Computed values

[r²SCAN] VCrGe in Pnma: average Bader charge of V = 0.73 e, average Bader charge of Cr = 0.40 e, average Bader charge of Ge = -1.13 e
[HSE] K₃CeV₂O₈ in P3̄m1: largest sphere-integrated Ce moment magnitude = 0.94 μ_B